Computed values

When antiperovskite Ca3PbO (Pm-3m) is calculated with HSE06, the calculated smallest valence-to-conduction band separation at the same k-point is 0.42 eV, the density is 5.00 g cm⁻³ and the energy relative to competing phases is -36 meV per atom.

When Ba1 Cu1 La1 S3 (P21/m) is calculated with HSE06, the calculated smallest valence-to-conduction band separation at the same k-point is 1.76 eV.

When LiNbWO6 (P3) is calculated with HSE06, the calculated smallest valence-to-conduction band separation at the same k-point is 4.35 eV.

When As1 Cl1 Hg2 (P2/m) is calculated with HSE06, the calculated smallest valence-to-conduction band separation at the same k-point is 0.78 eV.